Calculated properties

* ZrSnO<sub>4</sub> (Cmmm, No. 65): HISS lowest optical phonon at the zone centre (negative if imaginary) 138.4 cm⁻¹
* In<sub>3</sub>YSb<sub>2</sub>Te<sub>6</sub> (Cm, No. 8): HSE06 lowest optical phonon at the zone centre (negative if imaginary) 39.84 cm⁻¹
* Rb<sub>2</sub>AgBi (Cmcm, No. 63): PET-OMat-S (machine-learned potential) lowest optical phonon at the zone centre (negative if imaginary) 29.43 cm⁻¹
* Si<sub>5</sub>Ge<sub>3</sub> (P1, No. 1): GFN1-xTB (tight binding) lowest optical phonon at the zone centre (negative if imaginary) 96.61 cm⁻¹
* ferroelectric orthorhombic HfO<sub>2</sub>, uniaxial strain ε = -0.5% along [100]: PBEsol lowest optical phonon at the zone centre (negative if imaginary) 120.3 cm⁻¹, mean lattice thermal conductivity at 300 K 11.99 W/(m K), mean lattice thermal conductivity at 300 K with a single isotope of each element 12.03 W/(m K); vs expt.: unstrained HfO2 (monoclinic, P21/c): thermal conductivity 1.14 W/(m K)
* CdHg2ZnTe4 (P-4m2), +2% biaxial strain in the (110) plane, other dimensions held: Stillinger-Weber (force field) lowest optical phonon at the zone centre (negative if imaginary) 37.81 cm⁻¹
* Sr2H2O2ClBr (P3m1): PBEsol lowest optical phonon at the zone centre (negative if imaginary) 38.74 cm⁻¹, mean electronic relative permittivity 2.994, long-wavelength refractive index (mean over directions) 1.730, birefringence (extraordinary less ordinary index) -0.019
* Na<sub>2</sub>SiP<sub>2</sub> (Ibam, No. 72): PBEsol lowest optical phonon at the zone centre (negative if imaginary) 71.80 cm⁻¹
* Mg2SiO4 (P-3m1): r2SCAN+D3(BJ)-ATM lowest optical phonon at the zone centre (negative if imaginary) 153.4 cm⁻¹, mean electronic relative permittivity 2.712, long-wavelength refractive index (mean over directions) 1.647, birefringence (extraordinary less ordinary index) 0.025; vs expt.: Mg2SiO4 (forsterite, Pnma): size of the birefringence 0.035 (at 589 nm, gamma minus alpha); Mg2SiO4 (olivine): refractive index 1.651 (at 589 nm, mean index)
* FrScSe<sub>2</sub> (P6<sub>3</sub>/mmc, No. 194): r²SCAN lowest optical phonon at the zone centre (negative if imaginary) 35.33 cm⁻¹, mean electronic relative permittivity 6.071, long-wavelength refractive index (mean over directions) 2.464, birefringence (extraordinary less ordinary index) -0.207
* HfGe2Si3N8 (R-3m): r²SCAN lowest optical phonon at the zone centre (negative if imaginary) 104.4 cm⁻¹, mean lattice thermal conductivity at 300 K 12.94 W/(m K), lattice thermal conductivity across the c axis at 300 K 11.96 W/(m K)
* MgZrN<sub>2</sub> (R-3m, No. 166), pressurized to 5 GPa: r²SCAN lowest optical phonon at the zone centre (negative if imaginary) 178.2 cm⁻¹, mean lattice thermal conductivity at 300 K 20.84 W/(m K), lattice thermal conductivity across the c axis at 300 K 23.70 W/(m K), lattice thermal conductivity along the c axis at 300 K 15.10 W/(m K), mean lattice thermal conductivity at 300 K with a single isotope of each element 21.78 W/(m K)
* CdHg<sub>4</sub>Se<sub>4</sub>Te (Imm2, No. 44): Stillinger-Weber (force field) lowest optical phonon at the zone centre (negative if imaginary) 35.09 cm⁻¹
* Cs2ZnF4 (I4/mmm), on the lattice of Fr2ZnF4: PBEsol lowest optical phonon at the zone centre (negative if imaginary) 56.75 cm⁻¹, mean electronic relative permittivity 2.508, long-wavelength refractive index (mean over directions) 1.584, birefringence (extraordinary less ordinary index) -0.022
* TiNiSi<sub>4</sub> (P4/mmm, No. 123): SevenNet-0 (machine-learned potential) lowest optical phonon at the zone centre (negative if imaginary) 121.9 cm⁻¹
* Ni2PtCo (P4/mmm): SOGGA lowest optical phonon at the zone centre (negative if imaginary) 152.6 cm⁻¹
* KCuO (I4/mmm, No. 139): PBEsol lowest optical phonon at the zone centre (negative if imaginary) 59.62 cm⁻¹
* TiMoSi<sub>2</sub>C<sub>4</sub> (P3m1, No. 156), pressurized to 4 GPa: PET-OMAD-S (machine-learned potential) lowest optical phonon at the zone centre (negative if imaginary) 89.37 cm⁻¹
* Mg<sub>3</sub>HgS<sub>4</sub> (P-43m, No. 215), pressurized to 2 GPa: r²SCAN lowest optical phonon at the zone centre (negative if imaginary) 52.72 cm⁻¹, mean lattice thermal conductivity at 300 K 5.049 W/(m K), mean lattice thermal conductivity at 300 K with a single isotope of each element 5.150 W/(m K)
* TiS<sub>3</sub> (Cmcm, No. 63): r2SCAN+D3(BJ) lowest optical phonon at the zone centre (negative if imaginary) 70.54 cm⁻¹
* HfAg<sub>3</sub>S<sub>4</sub> (P-43m, No. 215): vdW-DF2 lowest optical phonon at the zone centre (negative if imaginary) 16.28 cm⁻¹
* RbTaF3 (Pm-3m), -1.5% biaxial strain in the (001) plane: PET-OMAD-S (machine-learned potential) lowest optical phonon at the zone centre (negative if imaginary) 76.11 cm⁻¹
* ZrNH (F-43m, No. 216): PBEsol lowest optical phonon at the zone centre (negative if imaginary) 353.8 cm⁻¹
* Zr<sub>2</sub>Ni<sub>2</sub>Sn (Cmmm, No. 65): HISS lowest optical phonon at the zone centre (negative if imaginary) 95.43 cm⁻¹
* InAl<sub>2</sub>P<sub>2</sub>As (P3m1, No. 156): GFN1-xTB (tight binding) lowest optical phonon at the zone centre (negative if imaginary) 33.00 cm⁻¹
* Tl3In2Cl2Br3 (Cm), -2.4% biaxial strain in the (001) plane: HSE06 lowest optical phonon at the zone centre (negative if imaginary) 25.20 cm⁻¹
* SnSiO<sub>4</sub> (I-4, No. 82), pressurized to 2.5 GPa: r²SCAN lowest optical phonon at the zone centre (negative if imaginary) 137.1 cm⁻¹
* LiHfNO (P-6m2, No. 187): MACE-MPA-0 (machine-learned potential) lowest optical phonon at the zone centre (negative if imaginary) 214.2 cm⁻¹
* BaMoSe<sub>4</sub> (I4<sub>1</sub>/a, No. 88): PBEsol lowest optical phonon at the zone centre (negative if imaginary) -30.04 cm⁻¹
* BaCdSn (P63/mmc): HSE06 lowest optical phonon at the zone centre (negative if imaginary) 29.89 cm⁻¹
* Ti<sub>3</sub>TaCN<sub>3</sub> (P4/mmm, No. 123): SevenNet-l3i5 (machine-learned potential) lowest optical phonon at the zone centre (negative if imaginary) 131.5 cm⁻¹
* BeZn2Se2Te (P3m1): PBEsol lowest optical phonon at the zone centre (negative if imaginary) 50.63 cm⁻¹, mean lattice thermal conductivity at 300 K 17.94 W/(m K), lattice thermal conductivity across the c axis at 300 K 19.64 W/(m K), lattice thermal conductivity along the c axis at 300 K 14.53 W/(m K), mean lattice thermal conductivity at 300 K with a single isotope of each element 19.24 W/(m K)